Computed values

Formula  Symmetry  Case  Functional  Remark  Result
W(110)/amorphous SiO2/W(110) with an excess of 1.8 O atoms nm⁻²  -  O atom (bonded to 2 Si at 1.62 to 1.63 Å with an angle of 133°; 3.2 Å into the amorphous SiO2 from the electrode's outer plane) in a stack  LAK ΔSCF on r2SCAN geometries  atoms' shifts narrowly missed their lab check; one small model of the interface; the stack has a lower, rebuilt form; the shift's zero is unsure by a few tenths of an eV  oxygen 1s binding energy minus its average over the amorphous SiO2 region 3 to 5.5 Å away from the metal -0.29 eV
β-Ga2O3  C2/m  interstitial H next to interstitial O, charge +1, on the O site with 3 Ga at 1.84 to 1.94 Å, atom: O with 1 O at 1.43 Å and 2 Ga at 1.87 to 1.95 Å, bonded to the defect's own O  r2SCAN ΔSCF  such values missed their lab check  oxygen 1s core-electron binding energy minus its value at the same site in the defect-free lattice 2.44 eV; ΔE_B(O 1s) relative to the perfect-crystal O site average 2.22 eV; initial-state contribution to the O 1s core-level shift relative to the same site in the perfect crystal 2.23 eV; screening contribution to the O 1s binding-energy shift with respect to the corresponding site in the pristine crystal 0.21 eV
amorphous SiO2 bearing 4.1 OH groups per square nanometer  -  O atom (in a molecule with no bond to the surface; bonded to C; one of 6 alike) of intact adsorbed dicobalt hexacarbonyl tert-butylacetylene, adsorption density 0.69 nm⁻²  HSE06 ΔSCF on r2SCAN+rVV10 geometries  not checked against measurements; one small patch, and a learned potential made the glass; the surface is metastable, as it has a lower form  core-level O 1s binding-energy shift (relative to O bonded to C in gaseous CCTBA) -0.55 eV
HfSiO4 on Si(001)  -  O atom (bonded to 2 Si at 1.63 to 1.66 Å with an angle of 141°; 5.4 Å into the amorphous HfSiO4 from the interface) in a stack  PBEsol ΔSCF on HSE06 geometries  atoms' shifts narrowly missed their lab check; one small model of the interface  O 1s core-level shift with respect to the mean binding energy in the a-HfSiO4 interior -0.07 eV; O 1s XPS shift (initial-state part, referenced to the average peak position inside the amorphous HfSiO4 film) -0.39 eV; O 1s binding-energy shift due to final-state effects (reference: average line inside the amorphous HfSiO4 film) 0.32 eV
rutile (titanium(IV) oxide)  -  W_Ti defect, charge +2, atom: O with 1 W at 1.91 Å and 2 Ti at 2.05 to 2.06 Å, 1.9 Å from the defect  r2SCAN ΔSCF  such values missed their lab check  O 1s core-electron binding energy shift (ΔCEBE) relative to the pristine lattice 0.48 eV; initial-state contribution to the O 1s core-level shift relative to the perfect crystal 0.44 eV; final-state term of the O 1s CLS (referenced to the defect-free bulk) 0.04 eV
HfZrO4 (hafnium zirconate)  No. 7  V_O–V_Hf complex, polar orthorhombic phase, Hf and Zr in alternate (001) planes, charge -2, on the O site with 2 Hf at 2.04 to 2.13 Å and 1 Zr at 2.17 Å, atom: O with 2 Zr at 2.04 to 2.15 Å and 1 Hf at 2.06 Å, 2.4 Å from the defect  HSE06 ΔSCF on r2SCAN geometries  such values missed their lab check  oxygen 1s core-electron binding energy minus its value at the same site in the defect-free lattice -1.12 eV; ΔE_B(O 1s) relative to the perfect-crystal O site average -0.88 eV
monoclinic ZrO2(010) between TiN(001) electrodes with 5.5 more O per nm²  -  O atom (bonded to 5 Ti at 2.08 to 2.33 Å; 0.1 Å from the defect's centre; in the electrode's outer plane) at an N vacancy (in the electrode's outer plane) in a stack  r2SCAN ΔSCF  atoms' shifts narrowly missed their lab check; one small model of the interface; includes a wider rearrangement of the stack; atoms move off their sites; the shift's zero is unsure by a few tenths of an eV  oxygen 1s core-electron binding energy relative to its average between 3 and 5.5 Å from the metal in defect-free monoclinic ZrO2(010) -0.05 eV
adsorbate-free Al (111) facet  -  O atom (bonded to 3 Al of the surface; one of 2 alike) of reacted O2 (split into 2 × O (on Al)), adsorption density 0.91 nm⁻²  RPBE ΔSCF on r2SCAN+rVV10 geometries  not checked against measurements; other products may be lower  oxygen 1s core-electron binding energy shift (ΔCEBE) from O bonded to 2 H in gaseous H2O, after addition of the work function of the surface without adsorbate -5.01 eV
amorphous InGaZnO4 of low density (4.75 g/cm³)  -  O atom (of a hydroxyl; neighbours Zn at 1.96 Å (which has 4 O), Zn at 2.02 Å (4 O), In at 2.52 Å (5 O); H at 0.963 Å; 0.96 Å from the defect) at interstitial H (charge +1; as a hydroxyl; nearest metals Zn at 2.6 Å, Zn at 2.6 Å and In at 3.1 Å)  LAK ΔSCF on r2SCAN geometries  a learned potential made the glass; without the cell's charged background, about 0.2 eV higher per unit of positive charge  O 1s core-level shift (CLS) from the mean O binding energy in the pristine film 2.25 eV
sapphire (aluminum(III) oxide)  -  Si_Al–Ge_Al complex, charge 0, atom: O with 1 Si at 1.82 Å, 2 Al at 1.84 to 1.89 Å and 1 Ge at 2.37 Å, 1.8 Å from the defect  HSE06 ΔSCF on r2SCAN geometries  such values missed their lab check  O 1s core-electron binding energy shift (ΔCEBE) relative to the pristine lattice -0.21 eV
amorphous indium gallium zinc oxide with an atomic ratio of In:Ga:Zn = 10:1:1  -  O atom (of a hydroxyl; neighbours Ga at 1.99 Å (which has 5 O), In at 2.23 Å (4 O), In at 2.33 Å (6 O); H at 1.033 Å; 1.03 Å from the defect) at an O vacancy holding two H (charge +2; as one H on metal and a hydroxyl; the missing O was bonded to 3 In and 1 Zn; nearest metals In at 1.9 Å, In at 2.3 Å, Zn at 2.6 Å, In at 2.8 Å and In at 3.4 Å)  r2SCAN ΔSCF  a learned potential made the glass; without the cell's charged background, about 0.2 eV higher per unit of positive charge  O 1s core-level shift (CLS) from the mean O binding energy in the pristine film 1.29 eV
HfO2 on (001)-oriented Si  -  O atom (bonded to 3 Hf at 2.09 to 2.12 Å; 3.2 Å from the defect's centre; 2.4 Å into the amorphous HfO2 from the interface) at a Si dangling bond (backed by three Si) with added Cl (charge 0; 0.3 Å into the amorphous HfO2 from the interface) in a stack  HSE06 ΔSCF  atoms' shifts narrowly missed their lab check; one small model of the interface  oxygen 1s binding energy minus its average over the interior of the amorphous HfO2 lacking the defect -0.15 eV
pristine (010) facet of Pnma NiSi (smallest lattice constant b)  -  O atom (in CO; bonded to C) of reacted Cr(CO)6 (split into C5CrO5 (on Ni and Si) and CO (on Ni)), adsorption density 0.89 nm⁻²  RPBE ΔSCF on r2SCAN+rVV10 geometries  not checked against measurements; the thin slab distorts; the surface is metastable, as it has a lower form; other products may be lower  O 1s CLS vs. C-bonded O in gas-phase Cr(CO)6 (WF of the adsorbate-free surface added) -2.54 eV
(-111)-oriented monoclinic HfO2 after surface hydroxylation (2.3 × 10¹⁴ terminal and 2.3 × 10¹⁴ bridging OH groups/cm²)  -  O atom (bonded to O and 2 Hf of the surface) of adsorbed atomic O, adsorption density 0.76 nm⁻²  r2SCAN ΔSCF on r2SCAN+rVV10 geometries  not checked against measurements; less sure, as electrons probably drifted into a level that the hole pulls down  O 1s core-level shift with respect to O bound to 2 H atoms in gaseous H2O -2.47 eV; final-state component ΔE_final of the O 1s shift from O bonded to 2 H in H2O gas -4.06 eV
(001)-oriented monoclinic HfO2 on amorphous SiO2  -  O atom (bonded to 1 H at 0.96 Å, 1 Si at 1.83 Å and 1 Hf at 2.19 Å; bonded to the added H; 0.7 Å into the amorphous SiO2 from the interface) at interstitial H (charge +1; 1.5 Å into the amorphous SiO2 from the interface) in a stack  r2SCAN ΔSCF on HSE06 geometries  atoms' shifts narrowly missed their lab check; one small model of the interface; includes this model's interface dipole  O 1s core-electron binding energy (CEBE) minus its mean inside the monoclinic HfO2 without the defect 2.41 eV
amorphous indium gallium zinc oxide with an atomic ratio of In:Ga:Zn = 1:3:6  -  O atom (neighbours Ga at 1.90 Å (which has 3 O), Ga at 1.90 Å (4 O), Zn at 2.01 Å (4 O); 2.37 Å from the defect) at an O vacancy (charge 0; the missing O was bonded to 1 Ga and 3 Zn; nearest metals Zn at 2.1 Å, Zn at 2.1 Å, Zn at 2.5 Å, Ga at 2.6 Å and Ga at 3.1 Å)  HSE06 ΔSCF on r2SCAN geometries  not checked against measurements; a learned potential made the glass  O 1s core-level shift (CLS) from the mean O binding energy in the pristine film 0.46 eV
amorphous In-Ga-Zn oxide (In:Ga:Zn = 4:1:1)  -  O atom (neighbours Ga at 1.79 Å (which has 4 O), Zn at 1.90 Å (4 O), In at 2.06 Å (6 O)), defect-free, quenched sample 1  r2SCAN ΔSCF  not checked against measurements; a learned potential made the glass  O 1s core-level shift (CLS) from the mean O binding energy in the pristine film 0.45 eV
amorphous indium gallium zinc oxide with an atomic ratio of In:Ga:Zn = 5:1:3  -  O atom (neighbours Ga at 1.86 Å (which has 4 O), Zn at 1.98 Å (4 O), In at 2.19 Å (6 O), In at 2.21 Å (5 O); 3.99 Å from the defect) at an O vacancy (charge 0; the missing O was bonded to 3 In and 1 Zn; nearest metals In at 1.7 Å, In at 1.9 Å, Zn at 2.2 Å, In at 2.7 Å and In at 3.5 Å)  HSE06 ΔSCF on r2SCAN geometries  not checked against measurements; a learned potential made the glass  O 1s core-level shift (CLS) from the mean O binding energy in the pristine film 0.59 eV
non-crystalline Al2O3 layer over a non-crystalline SiO2 underlayer  -  O atom (bonded to 1 Si at 1.64 Å and 1 Al at 1.68 Å with an angle of 129°; 3.5 Å from the defect's centre; 0.7 Å into the amorphous SiO2 from the interface) at interstitial H (charge +1; 1.5 Å into the amorphous SiO2 from the interface) in a stack  r2SCAN ΔSCF on HSE06 geometries  atoms' shifts narrowly missed their lab check; one small model of the interface; includes a wider rearrangement of the stack; includes this model's interface dipole; not converged with the cell's size  oxygen 1s binding energy minus its average over the interior of the amorphous Al2O3 lacking the defect 0.28 eV
amorphous HfO2 on amorphous InGaZnO4  -  O atom (bonded to 3 In at 2.07 to 2.18 Å; 2.2 Å from the defect's centre; 4.3 Å into the amorphous InGaZnO4 from the interface) at an O vacancy (charge +2; 5.2 Å into the amorphous InGaZnO4 from the interface) in a stack  r2SCAN ΔSCF on HSE06 geometries  atoms' shifts narrowly missed their lab check; one small model of the interface; includes a wider rearrangement of the stack; atoms move off their sites  ΔE_B(O 1s) relative to the same atom in the defect-free system 0.35 eV
amorphous gallium zinc oxide with an atomic Ga:Zn ratio of 2:1  -  O atom (of those within 4 Å) whose 1s level changes most at an O vacancy (charge 0)  r2SCAN ΔSCF  not checked against measurements; a learned potential made the glass; some sites include a lasting rearrangement of the glass  mean O 1s core-level binding-energy shift over 6 sites (relative to the O mean in the defect-free film) -0.48 eV; lowest O 1s core-level shift among 6 sites, relative to the mean O 1s binding energy of the defect-free film -1.33 eV; O 1s chemical shift with respect to the average O 1s binding energy in the defect-free film, highest of 6 sites 0.27 eV; 1-standard-deviation spread of the O 1s XPS chemical shift over 6 sites 0.65 eV
amorphous indium gallium zinc oxide with an atomic ratio of In:Ga:Zn = 1:4:1  -  O atom (neighbours Ga at 1.87 Å (which has 4 O), Ga at 1.92 Å (4 O), Ga at 2.12 Å (5 O); 3.95 Å from the defect) at an O vacancy (charge +2; the missing O was bonded to 1 In and 2 Ga; nearest metals Ga at 2.4 Å, In at 2.5 Å, Ga at 2.9 Å, Ga at 2.9 Å and Ga at 3.3 Å)  r2SCAN ΔSCF  not checked against measurements; a learned potential made the glass; without the cell's charged background, about 0.2 eV higher per unit of positive charge  O 1s core-level shift (CLS) from the mean O binding energy in the pristine film 0.23 eV
non-crystalline Al2O3 layer over a non-crystalline InGaZn4O7 underlayer  -  O atom (bonded to 3 Al at 1.77 to 1.94 Å; 4.7 Å from the defect's centre; 3.6 Å into the amorphous Al2O3 from the interface) at an O vacancy with added 2 H (charge +4; 0.1 Å into the amorphous InGaZn4O7 from the interface) in a stack  r2SCAN ΔSCF on HSE06 geometries  atoms' shifts narrowly missed their lab check; one small model of the interface; includes a wider rearrangement of the stack; the passivant doesn't stay bonded at the defect; includes this model's interface dipole  oxygen 1s binding energy minus its average over the interior of the amorphous InGaZn4O7 lacking the defect 1.39 eV
non-crystalline HfO2 layer over a non-crystalline InGaZn4O7 underlayer  -  O atom (bonded to 3 Hf at 1.94 to 2.21 Å; 3.2 Å from the defect's centre; 1.9 Å into the amorphous HfO2 from the interface) at an O vacancy with 2 N in place of 2 O beside it (charge +2; 0.8 Å into the amorphous InGaZn4O7 from the interface) in a stack  PBEsol ΔSCF on HSE06 geometries  atoms' shifts narrowly missed their lab check; one small model of the interface; includes a wider rearrangement of the stack; atoms move off their sites  ΔE_B(O 1s) relative to the same atom in the defect-free system 0.80 eV; initial-state O 1s binding energy shift relative to the same atom in the defect-free structure 0.71 eV; O 1s chemical shift due to final-state effects, relative to the same atom in the defect-free system 0.09 eV
SiO2 on the basal planes of 4H-SiC  -  O atom (bonded to 2 Si at 1.58 to 1.75 Å with an angle of 155°; 2.3 Å from the defect's centre; 1.6 Å into the amorphous SiO2 from the interface at the C face (000-1) of 4H-SiC) at interstitial H (charge -1; 1.7 Å into the amorphous SiO2 from the interface at the C face (000-1) of 4H-SiC) in a stack  PBEsol ΔSCF on HSE06 geometries  atoms' shifts narrowly missed their lab check; one small model of the interface; atoms move off their sites  oxygen 1s binding energy minus its average over the interior of the amorphous SiO2 lacking the defect -2.06 eV; initial-state (IS) core-level shift ΔE_IS of O 1s, with the mean binding energy inside the defect-free amorphous SiO2 taken as zero -1.30 eV; final-state relaxation component of the oxygen 1s photoemission shift from the average line inside the amorphous SiO2 before the defect is introduced -0.76 eV
non-crystalline SiO2 layer over a non-crystalline InGaZnO4 underlayer  -  O atom (bonded to 1 H at 0.97 Å, 1 Zn at 2.14 Å and 2 In at 2.24 to 2.34 Å; bonded to the added H; 2.3 Å into the amorphous InGaZnO4 from the interface) at a Ga vacancy with added H (charge +1; spin moment 1 μB; 2.8 Å into the amorphous InGaZnO4 from the interface) in a stack  r2SCAN ΔSCF on HSE06 geometries  atoms' shifts narrowly missed their lab check; one small model of the interface; the mean of any spin-split line; includes a wider rearrangement of the stack  ΔE_B(O 1s) relative to the same atom in the defect-free system 1.32 eV
monoclinic HfO2(010) sandwiched between TiN(001) electrodes with an excess of 7.5 O atoms/nm²  -  O atom (bonded to 2 Ti at 1.73 to 2.19 Å and 1 Hf at 2.10 Å; 3.0 Å from the defect's centre; 2.1 Å into the monoclinic HfO2(010) from the electrode's outer plane) at Al on Hf's site (3.4 Å into the monoclinic HfO2(010) from the electrode's outer plane) in a stack  LAK ΔSCF on r2SCAN geometries  atoms' shifts narrowly missed their lab check; one small model of the interface; the shift's zero is unsure by a few tenths of an eV  oxygen 1s core-electron binding energy relative to its average between 3 and 5.5 Å from the metal in defect-free monoclinic HfO2(010) -0.89 eV
Al2SiO5/GaN(0001)  -  O atom (bonded to 2 Si at 1.62 to 1.64 Å with an angle of 145°; 1.1 Å into the amorphous Al2SiO5 from the interface at the N face (000-1) of GaN) in a stack  PBEsol ΔSCF on HSE06 geometries  atoms' shifts narrowly missed their lab check; one small model of the interface  O 1s core-level shift with respect to the mean binding energy in the a-Al2SiO5 interior 0.00 eV; O 1s XPS shift (initial-state part, referenced to the average peak position inside the amorphous Al2SiO5 film) 0.17 eV; O 1s binding-energy shift due to final-state effects (reference: average line inside the amorphous Al2SiO5 film) -0.17 eV
amorphous indium gallium zinc oxide with an atomic ratio of In:Ga:Zn = 1:2:1  -  O atom (neighbours Ga at 1.95 Å (which has 5 O), Ga at 2.09 Å (5 O), In at 2.13 Å (4 O), In at 2.32 Å (6 O); 2.85 Å from the defect) at interstitial H (charge -1; as H on metal; nearest metals In at 1.8 Å, In at 2.6 Å, In at 3.2 Å, In at 3.4 Å and Ga at 3.4 Å)  HSE06 ΔSCF on r2SCAN geometries  not checked against measurements; a learned potential made the glass; usually not the lowest form at this charge; without the cell's charged background, about 0.2 eV higher per unit of positive charge  O 1s core-level shift (CLS) from the mean O binding energy in the pristine film -0.17 eV
adsorbate-free Co (0001) facet  -  O atom (in MoO2; bonded to Mo) of the adsorbed product of the step MoO2Cl* → MoO2* + Cl* (earlier: MoO2Cl2 dissociates at its bond to Cl), adsorption density 1.19 nm⁻²  r2SCAN ΔSCF on r2SCAN+rVV10 geometries  not checked against measurements; the product may have lower forms  O 1s CLS vs. Mo-bonded O in gas-phase MoO2Cl2 (WF of the adsorbate-free surface added) -4.05 eV; initial-state contribution to the O 1s core-level shift relative to O bonded to Mo in gas-phase MoO2Cl2, with the work function of the adsorbate-free surface added -1.13 eV; final-state contribution to the O 1s core-level shift relative to O bonded to Mo in gas-phase MoO2Cl2, with the work function of the adsorbate-free surface added -2.92 eV
amorphous indium gallium zinc oxide with an atomic ratio of In:Ga:Zn = 2:3:1  -  O atom (neighbours Ga at 1.89 Å (which has 5 O), Ga at 1.89 Å (5 O), In at 2.21 Å (6 O); 2.42 Å from the defect) at interstitial H (charge -1; as H on metal; nearest metals Zn at 1.6 Å, Ga at 1.9 Å, Zn at 2.3 Å, Ga at 2.8 Å and Ga at 3.0 Å)  r2SCAN ΔSCF  not checked against measurements; a learned potential made the glass; usually not the lowest form at this charge; without the cell's charged background, about 0.2 eV higher per unit of positive charge  O 1s core-level shift (CLS) from the mean O binding energy in the pristine film -0.63 eV
amorphous indium gallium zinc oxide with an atomic ratio of In:Ga:Zn = 2:1:1  -  O atom (neighbours Ga at 1.82 Å (which has 4 O), In at 2.08 Å (5 O), In at 2.23 Å (6 O); 3.39 Å from the defect) at an O vacancy (charge 0; the missing O was bonded to 3 In and 1 Zn; nearest metals Zn at 1.7 Å, In at 1.8 Å, In at 2.2 Å, In at 2.6 Å and Zn at 3.5 Å)  HSE06 ΔSCF on r2SCAN geometries  not checked against measurements; a learned potential made the glass  O 1s core-level shift (CLS) from the mean O binding energy in the pristine film 0.13 eV